Computed values

r²SCAN predicts that interstitial fluorine in amorphous gallium zinc oxide (Ga:Zn = 1:1) (electron chemical potential at the CBM, ½F2 as the reservoir) (remark: a learned potential made the glass; not checked against measurements) has a standard deviation over sites of the formation energy (charge -1) of 0.29 eV.
r²SCAN gives interstitial chlorine in amorphous indium gallium oxide (In:Ga = 2:1) (electron chemical potential at the CBM, ½Cl2 as the reservoir) (remark: a learned potential made the glass; not checked against measurements) a standard deviation over sites of the formation energy (charge -1) of 0.32 eV.
DD-PBE0 gives the Cl dopant at the O site of amorphous Ga-Zn-O with cation ratio Ga:Zn = 2:1 (Fermi level at the conduction-band minimum, relative to ½Cl2 and ½O2) (remark: a learned potential made the glass; not checked against measurements) a standard deviation over sites of the formation energy (charge +1) of 0.56 eV.
DD-PBE0 gives N on O's site in amorphous Ga-Zn oxide (Ga:Zn = 5:1) (Fermi level at the conduction band minimum, against ½N2 and ½O2) (remark: a learned potential made the glass; not checked against measurements, and a related check on crystals missed) a standard deviation over sites of the formation energy (charge +1) of 0.47 eV and a standard deviation over sites of the formation energy (charge -1) of 0.23 eV.
r²SCAN predicts that interstitial oxygen in amorphous indium gallium zinc oxide (In:Ga:Zn = 4:1:1) (electron chemical potential at the CBM, ½O2 as the reservoir) (remark: a learned potential made the glass; not checked against measurements, and a related check on crystals missed) has a standard deviation over sites of the formation energy (charge 0) of 0.22 eV.